Tc on Si's site in diamond cubic Si (Fd-3m) (charge 0, spin 1/2, about D2d symmetry) was studied in r2SCAN on HSE06 geometries, where its net spin on all the Si atoms equals 0.10 electrons and its net spin on all the Tc atoms equals 0.90 electrons.